With r2SCAN, we obtain for As$_3$BaCu$_2$Zn$_2$ (No. 63) a Cu NQCC (absolute value) of 7.66 MHz, a Cu NQR frequency ν$_{NQR}$ (highest line) of 4.23 MHz, an EFG tensor eigenvalue V$_{zz}$ for Zn of 2.59 ×10²¹ V/m², a η$_Q$(Zn) of 0.56, a Zn NQCC (absolute value) of 7.65 MHz and a Zn NQR frequency ν$_{NQR}$ (highest line) of 2.18 MHz.
With r²SCAN+rVV10, we obtain for BaBi$_2$CdMg (No. 156) a Mg NQCC (absolute value) of 0.624 MHz, a Mg NQR frequency ν$_{NQR}$ (highest line) of 0.187 MHz, an EFG tensor eigenvalue V$_{zz}$ for Cd of -0.38 ×10²¹ V/m² and a η$_Q$(Cd) of 0.00.
With r²SCAN+rVV10, we obtain for Cs4K3BaCl8 (R-3m) a Ba NQCC (absolute value) of 22.0 MHz and a Ba NQR frequency ν$_{NQR}$ (highest line) of 11.0 MHz.
With r2SCAN, we obtain for BrCu$_6$O$_8$Tl (No. 225) an O NQCC (absolute value) of 5.25 MHz and an O NQR frequency ν$_{NQR}$ (highest line) of 1.57 MHz.
Calculations on C$_{10}$H$_{11}$BrN$_3$O$_3$Re (No. 2) with r²SCAN+rVV10 yield a Br NQCC (absolute value) of 200 MHz and a Br NQR frequency ν$_{NQR}$ (highest line) of 101 MHz.
Calculations on Cr$_3$Cu$_2$NbS$_8$ (No. 5) with r2SCAN yield a Nb NQCC (absolute value) of 8.54 MHz and a Nb NQR frequency ν$_{NQR}$ (highest line) of 1.39 MHz.
With r2SCAN, we obtain for AlLaPd$_2$ (No. 194) a Pd NQCC (absolute value) of 137 MHz, a Pd NQR frequency ν$_{NQR}$ (highest line) of 41.0 MHz, an EFG tensor eigenvalue V$_{zz}$ for Al of 3.39 ×10²¹ V/m², a η$_Q$(Al) of 0.00, an Al NQCC (absolute value) of 12.0 MHz and an Al NQR frequency ν$_{NQR}$ (highest line) of 3.61 MHz.
Calculations on Ba5Ga2Al3Ge (P-6m2) with r2SCAN yield an Al NQCC (absolute value) of 3.56 MHz and an Al NQR frequency ν$_{NQR}$ (highest line) of 1.01 MHz.
With r²SCAN+rVV10, we obtain for rhombohedral BiI$_3$ an I NQCC (absolute value) of 686 MHz and an I NQR frequency ν$_{NQR}$ (highest line) of 206 MHz.
Calculations on La3RhAl3Ge2 (P-62m) with r2SCAN yield a Ge NQCC (absolute value) of 64.2 MHz and a Ge NQR frequency ν$_{NQR}$ (highest line) of 10.7 MHz.
Calculations on HfSn$_2$Zr$_2$ (No. 127) with r2SCAN yield a Zr NQCC (absolute value) of 4.07 MHz, a Zr NQR frequency ν$_{NQR}$ (highest line) of 1.21 MHz, an EFG tensor eigenvalue V$_{zz}$ for Sn of 9.10 ×10²¹ V/m² and a η$_Q$(Sn) of 0.41.
With r2SCAN, we obtain for CuScSe$_4$Zr (No. 74) a Sc NQCC (absolute value) of 5.13 MHz, a Sc NQR frequency ν$_{NQR}$ (highest line) of 1.10 MHz, an EFG tensor eigenvalue V$_{zz}$ for Zr of 2.35 ×10²¹ V/m², a η$_Q$(Zr) of 0.73, a Zr NQCC (absolute value) of 10.0 MHz and a Zr NQR frequency ν$_{NQR}$ (highest line) of 2.77 MHz.
Calculations on AgKNa$_2$O$_2$ (No. 58) with r2SCAN yield a Na NQCC (absolute value) of 7.24 MHz, a Na NQR frequency ν$_{NQR}$ (highest line) of 3.62 MHz, an EFG tensor eigenvalue V$_{zz}$ for Ag of -25.9 ×10²¹ V/m², a η$_Q$(Ag) of 0.07, an EFG tensor eigenvalue V$_{zz}$ for O of 8.48 ×10²¹ V/m² and a η$_Q$(O) of 0.21.
Calculations on Cl$_2$I$_2$PdTl$_2$ (No. 25) with r²SCAN+rVV10 yield a Cl NQCC (absolute value) of 25.7 MHz and a Cl NQR frequency ν$_{NQR}$ (highest line) of 12.9 MHz.
Calculations on CuO$_7$P$_2$Sr (No. 14) with r2SCAN yield a Cu NQCC (absolute value) of 80.9 MHz and a Cu NQR frequency ν$_{NQR}$ (highest line) of 40.5 MHz.
Calculations on AuRu$_2$Ta (No. 123) with r2SCAN yield a Ru NQCC (absolute value) of 45.0 MHz and a Ru NQR frequency ν$_{NQR}$ (highest line) of 13.3 MHz.
With r²SCAN+U+rVV10, we obtain for CuF$_2$O$_6$S$_2$ (No. 2) a S NQCC (absolute value) of 13.1 MHz, a S NQR frequency ν$_{NQR}$ (highest line) of 6.66 MHz, an EFG tensor eigenvalue V$_{zz}$ for F of 24.6 ×10²¹ V/m² and a η$_Q$(F) of 0.01.
Calculations on Fr3Rb2AuSb2 (R-3m) with r²SCAN+rVV10 yield a Sb NQCC (absolute value) of 174 MHz and a Sb NQR frequency ν$_{NQR}$ (highest line) of 52.3 MHz.
Calculations on BaBe$_2$Cl$_8$Sr (No. 148) with r²SCAN+rVV10 yield a Sr NQCC (absolute value) of 10.7 MHz, a Sr NQR frequency ν$_{NQR}$ (highest line) of 1.78 MHz, an EFG tensor eigenvalue V$_{zz}$ for Be of -0.086 ×10²¹ V/m², a η$_Q$(Be) of 0.00, a Be NQCC (absolute value) of 0.110 MHz and a Be NQR frequency ν$_{NQR}$ (highest line) of 0.055 MHz.
Calculations on InZr (No. 141) with r2SCAN yield an In NQCC (absolute value) of 253 MHz and an In NQR frequency ν$_{NQR}$ (highest line) of 42.2 MHz.
Calculations on Ni$_9$V$_2$Zn (No. 123) with r2SCAN yield a Zn NQCC (absolute value) of 1.88 MHz and a Zn NQR frequency ν$_{NQR}$ (highest line) of 0.565 MHz.
With r²SCAN+rVV10, we obtain for C14H11ClN2OS (P-1) a S NQCC (absolute value) of 33.0 MHz, a S NQR frequency ν$_{NQR}$ (highest line) of 18.9 MHz, an EFG tensor eigenvalue V$_{zz}$ for Cl of 34.3 ×10²¹ V/m², a η$_Q$(Cl) of 0.09, a Cl NQCC (absolute value) of 67.7 MHz and a Cl NQR frequency ν$_{NQR}$ (highest line) of 33.9 MHz.
With r²SCAN+rVV10, we obtain for AsBa$_2$Bi$_2$Sc$_2$ (No. 139) a Sc NQCC (absolute value) of 43.9 MHz, a Sc NQR frequency ν$_{NQR}$ (highest line) of 9.36 MHz, an EFG tensor eigenvalue V$_{zz}$ for Bi of -3.18 ×10²¹ V/m², a η$_Q$(Bi) of 0.00, a Bi NQCC (absolute value) of 32.5 MHz and a Bi NQR frequency ν$_{NQR}$ (highest line) of 5.41 MHz.
Calculations on NbCoAl2 (P4/mmm) with r2SCAN yield a Co NQCC (absolute value) of 28.7 MHz, a Co NQR frequency ν$_{NQR}$ (highest line) of 6.15 MHz, an EFG tensor eigenvalue V$_{zz}$ for Al of -0.94 ×10²¹ V/m², a η$_Q$(Al) of 0.00, an Al NQCC (absolute value) of 3.34 MHz and an Al NQR frequency ν$_{NQR}$ (highest line) of 1.00 MHz.
With r²SCAN+rVV10, we obtain for C$_{14}$H$_2$F$_{10}$N$_2$O$_2$ (No. 14) an O NQCC (absolute value) of 9.33 MHz, an O NQR frequency ν$_{NQR}$ (highest line) of 2.77 MHz, an EFG tensor eigenvalue V$_{zz}$ for N of -7.36 ×10²¹ V/m², a η$_Q$(N) of 0.58, a N NQCC (absolute value) of 3.64 MHz and a N NQR frequency ν$_{NQR}$ (highest line) of 3.25 MHz.
Calculations on Ni6Cu2Al (P42/mnm) with r2SCAN yield an Al NQCC (absolute value) of 2.17 MHz and an Al NQR frequency ν$_{NQR}$ (highest line) of 0.641 MHz.
Calculations on CaF$_6$MgV (No. 163) with r²SCAN+U yield a Mg NQCC (absolute value) of 1.84 MHz, a Mg NQR frequency ν$_{NQR}$ (highest line) of 0.552 MHz, an EFG tensor eigenvalue V$_{zz}$ for V of 0.83 ×10²¹ V/m², a η$_Q$(V) of 0.00, a V NQCC (absolute value) of 1.05 MHz and a V NQR frequency ν$_{NQR}$ (highest line) of 0.224 MHz.
With r2SCAN, we obtain for TiPd6Cu (P4/mmm) a Cu NQCC (absolute value) of 1.24 MHz and a Cu NQR frequency ν$_{NQR}$ (highest line) of 0.622 MHz.
With r²SCAN+U, we obtain for CaO$_5$PTi (No. 15) a Ti NQCC (absolute value) of 41.4 MHz, a Ti NQR frequency ν$_{NQR}$ (highest line) of 8.86 MHz, an EFG tensor eigenvalue V$_{zz}$ for P of -0.49 ×10²¹ V/m² and a η$_Q$(P) of 0.90.
Calculations on As$_2$Si$_2$TiV (No. 99) with r2SCAN yield a V NQCC (absolute value) of 4.55 MHz, a V NQR frequency ν$_{NQR}$ (highest line) of 0.974 MHz, an EFG tensor eigenvalue V$_{zz}$ for Si of -3.38 ×10²¹ V/m² and a η$_Q$(Si) of 0.02.
Calculations on LiLa2ScS5 (Cmc21) with r2SCAN yield a Sc NQCC (absolute value) of 16.8 MHz and a Sc NQR frequency ν$_{NQR}$ (highest line) of 3.52 MHz.
Calculations on Ba$_3$NaO$_6$Rh (No. 167) with r2SCAN yield an O NQCC (absolute value) of 5.70 MHz and an O NQR frequency ν$_{NQR}$ (highest line) of 1.65 MHz.